Calculated properties

According to r²SCAN, the 193Ir Mössbauer spectrum of Ta2IrPd [P4/mmm] has a quadrupole splitting ΔE_Q of Ir of -0.12 mm/s, an Ir-site V_zz of -0.78 ×10²¹ V/m² and a (V_xx − V_yy)/V_zz at the Ir site of 0.00.

At the r²SCAN level, iridium-193 Mössbauer spectra of hexagonal YIr₃Al₂ [P6/mmm, No. 191] shows a quadrupole splitting ΔE_Q of Ir of 4.00 mm/s, an Ir-site V_zz of 23.6 ×10²¹ V/m² and a (V_xx − V_yy)/V_zz at the Ir site of 0.78.

At the r²SCAN level, the 197Au Mössbauer spectrum of Cs4AuSe [I41/amd] shows a quadrupole splitting ΔE_Q of Au of 0.72 mm/s, an Au-site V_zz of 6.83 ×10²¹ V/m² and a (V_xx − V_yy)/V_zz at the Au site of 0.00.

According to r²SCAN, iridium-193 Mössbauer spectra of trigonal CaSnIrO₆ [P3̄1c, No. 163] has a quadrupole splitting ΔE_Q of Ir of 0.47 mm/s, an Ir-site V_zz of 3.02 ×10²¹ V/m² and a (V_xx − V_yy)/V_zz at the Ir site of 0.28.

At the r²SCAN level, gold-197 Mössbauer spectra of orthorhombic MgAgAu₂ [Pmmn, No. 59] shows a quadrupole splitting ΔE_Q of Au of -0.70 mm/s, an Au-site V_zz of -6.62 ×10²¹ V/m² and a (V_xx − V_yy)/V_zz at the Au site of 0.13.

According to r²SCAN, the 193Ir Mössbauer spectrum of Ta4Ir [I4/m] has a quadrupole splitting ΔE_Q of Ir of 3.40 mm/s, an Ir-site V_zz of 22.1 ×10²¹ V/m² and a (V_xx − V_yy)/V_zz at the Ir site of 0.00.

According to r²SCAN, gold-197 Mössbauer spectra of monoclinic Pd₃Ag₄Au₂ [C2/m, No. 12] has a quadrupole splitting ΔE_Q of Au of -0.49 mm/s, an Au-site V_zz of -4.40 ×10²¹ V/m² and a (V_xx − V_yy)/V_zz at the Au site of 0.61.

According to r2SCAN+rVV10, gold-197 Mössbauer spectra of orthorhombic AuTe₂Cl [Cmcm, No. 63] has a quadrupole splitting ΔE_Q of Au of 2.26 mm/s, an Au-site V_zz of 20.8 ×10²¹ V/m² and a (V_xx − V_yy)/V_zz at the Au site of 0.38.

At the r²SCAN level, iridium-193 Mössbauer spectra of monoclinic Ca₂IrSn₂ [C2/m, No. 12] shows a quadrupole splitting ΔE_Q of Ir of 2.54 mm/s, an Ir-site V_zz of 16.1 ×10²¹ V/m² and a (V_xx − V_yy)/V_zz at the Ir site of 0.37.

At the r²SCAN level, iridium-193 Mössbauer spectra of trigonal Nb₃Mn₈Ir [P3m1, No. 156] shows a quadrupole splitting ΔE_Q of Ir of -0.74 mm/s, an Ir-site V_zz of -4.33 ×10²¹ V/m² and a (V_xx − V_yy)/V_zz at the Ir site of 0.84.

At the r²SCAN level, iridium-193 Mössbauer spectra of orthorhombic Mn₂Ir [Pnma, No. 62] shows a quadrupole splitting ΔE_Q of Ir of 1.65 mm/s, an Ir-site V_zz of 10.5 ×10²¹ V/m² and a (V_xx − V_yy)/V_zz at the Ir site of 0.36.

According to r²SCAN, iridium-193 Mössbauer spectra of tetragonal LaIr₄Ge₂ [P4₂/mnm, No. 136] has a quadrupole splitting ΔE_Q of Ir of -1.54 mm/s, an Ir-site V_zz of -9.95 ×10²¹ V/m² and a (V_xx − V_yy)/V_zz at the Ir site of 0.09.

According to r2SCAN+rVV10, gold-197 Mössbauer spectra of triclinic CsAg₂AuBr₈ [P1̄, No. 2] has a quadrupole splitting ΔE_Q of Au of 0.55 mm/s, an Au-site V_zz of 4.76 ×10²¹ V/m² and a (V_xx − V_yy)/V_zz at the Au site of 0.77.

At the r²SCAN level, the 193Ir Mössbauer spectrum of Ti5IrPt4 [P4/mmm] shows a quadrupole splitting ΔE_Q of Ir of 1.83 mm/s, an Ir-site V_zz of 11.9 ×10²¹ V/m² and a (V_xx − V_yy)/V_zz at the Ir site of 0.00.

At the r²SCAN level, gold-197 Mössbauer spectra of monoclinic CuAuSe₄ [P2/c, No. 13] shows a quadrupole splitting ΔE_Q of Au of 2.42 mm/s, an Au-site V_zz of 22.2 ×10²¹ V/m² and a (V_xx − V_yy)/V_zz at the Au site of 0.40.

According to r²SCAN, gold-197 Mössbauer spectra of monoclinic Y₂AuAl₃ [Cm, No. 8] has a quadrupole splitting ΔE_Q of Au of 1.49 mm/s, an Au-site V_zz of 12.7 ×10²¹ V/m² and a (V_xx − V_yy)/V_zz at the Au site of 0.84.

According to r²SCAN, iridium-193 Mössbauer spectra of tetragonal GdIr₄B₄ [P4₂/n, No. 86] has a quadrupole splitting ΔE_Q of Ir of 2.00 mm/s, an Ir-site V_zz of 11.4 ×10²¹ V/m² and a (V_xx − V_yy)/V_zz at the Ir site of 0.95.

According to r²SCAN, gold-197 Mössbauer spectra of tetragonal CuAgAu₂ [I4/mmm, No. 139] has a quadrupole splitting ΔE_Q of Au of 0.70 mm/s, an Au-site V_zz of 6.61 ×10²¹ V/m² and a (V_xx − V_yy)/V_zz at the Au site of 0.00.

According to r2SCAN+rVV10, iridium-193 Mössbauer spectra of monoclinic Co₃IrSe₈ [C2/m, No. 12] has a quadrupole splitting ΔE_Q of Ir of 0.26 mm/s, an Ir-site V_zz of 1.54 ×10²¹ V/m² and a (V_xx − V_yy)/V_zz at the Ir site of 0.68.

According to r²SCAN, iridium-193 Mössbauer spectra of rhombohedral Zr₂Mn₃Ir [R3̄m, No. 166] has a quadrupole splitting ΔE_Q of Ir of -1.17 mm/s, an Ir-site V_zz of -7.17 ×10²¹ V/m² and a (V_xx − V_yy)/V_zz at the Ir site of 0.58.

According to r²SCAN, gold-197 Mössbauer spectra of monoclinic Sr₈Au₂Sn [C2/m, No. 12] has a quadrupole splitting ΔE_Q of Au of -1.12 mm/s, an Au-site V_zz of -10.3 ×10²¹ V/m² and a (V_xx − V_yy)/V_zz at the Au site of 0.44.

At the r²SCAN level, iridium-193 Mössbauer spectra of orthorhombic Mg₆IrPt₅ [Cmmm, No. 65] shows a quadrupole splitting ΔE_Q of Ir of 2.62 mm/s, an Ir-site V_zz of 16.9 ×10²¹ V/m² and a (V_xx − V_yy)/V_zz at the Ir site of 0.14.

At the r²SCAN level, iridium-193 Mössbauer spectra of rhombohedral barium hexafluoroiridate(IV) (BaIrF₆) [R3̄, No. 148] shows a quadrupole splitting ΔE_Q of Ir of 7.05 mm/s, an Ir-site V_zz of 45.7 ×10²¹ V/m² and a (V_xx − V_yy)/V_zz at the Ir site of 0.00.

According to r²SCAN, the 197Au Mössbauer spectrum of SrCaAu2P2 [P-3m1] has a quadrupole splitting ΔE_Q of Au of 5.70 mm/s, an Au-site V_zz of 53.7 ×10²¹ V/m² and a (V_xx − V_yy)/V_zz at the Au site of 0.00.

At the r²SCAN level, gold-197 Mössbauer spectra of tetragonal Rh₄AuAl₅ [P4/mmm, No. 123] shows a quadrupole splitting ΔE_Q of Au of 0.76 mm/s, an Au-site V_zz of 7.21 ×10²¹ V/m² and a (V_xx − V_yy)/V_zz at the Au site of 0.00.

According to r²SCAN, the 197Au Mössbauer spectrum of SrAuZn2Sn [I4mm] has a quadrupole splitting ΔE_Q of Au of -0.40 mm/s, an Au-site V_zz of -3.78 ×10²¹ V/m² and a (V_xx − V_yy)/V_zz at the Au site of 0.00.

According to r²SCAN, gold-197 Mössbauer spectra of orthorhombic Pt₃Cu₂Au [Fddd, No. 70] has a quadrupole splitting ΔE_Q of Au of 0.94 mm/s, an Au-site V_zz of 7.83 ×10²¹ V/m² and a (V_xx − V_yy)/V_zz at the Au site of 0.93.

According to r²SCAN, the 197Au Mössbauer spectrum of YAu2ZnGa2 [P-3m1] has a quadrupole splitting ΔE_Q of Au of 1.33 mm/s, an Au-site V_zz of 12.6 ×10²¹ V/m² and a (V_xx − V_yy)/V_zz at the Au site of 0.00.

According to r²SCAN, the 193Ir Mössbauer spectrum of Sr2PtIrN2 [Pmmm] has a quadrupole splitting ΔE_Q of Ir of -8.71 mm/s, an Ir-site V_zz of -56.4 ×10²¹ V/m² and a (V_xx − V_yy)/V_zz at the Ir site of 0.10.

At the r²SCAN level, the 193Ir Mössbauer spectrum of Mg8Ir2In [Cm] shows a quadrupole splitting ΔE_Q of Ir of 0.82 mm/s, an Ir-site V_zz of 4.99 ×10²¹ V/m² and a (V_xx − V_yy)/V_zz at the Ir site of 0.61.

According to r2SCAN+rVV10, gold-197 Mössbauer spectra of trigonal Tl₄Au₆S₅ [P31m, No. 157] has a quadrupole splitting ΔE_Q of Au of -5.43 mm/s, an Au-site V_zz of -51.0 ×10²¹ V/m² and a (V_xx − V_yy)/V_zz at the Au site of 0.16.

At the r²SCAN level, the 193Ir Mössbauer spectrum of MgIrSn [Pnma] shows a quadrupole splitting ΔE_Q of Ir of 1.38 mm/s, an Ir-site V_zz of 8.59 ×10²¹ V/m² and a (V_xx − V_yy)/V_zz at the Ir site of 0.53.